First-principles data

DFT (PBEsol) predicts that the Ba_Ag× defect (site 2 of 3) in Ag4Ba2BiSn3 (P-4m2) (30 atoms per supercell) has a density of electronic states g(E) within roughly 0.4 eV on either side of the Fermi level of 0.455 states/eV per atom.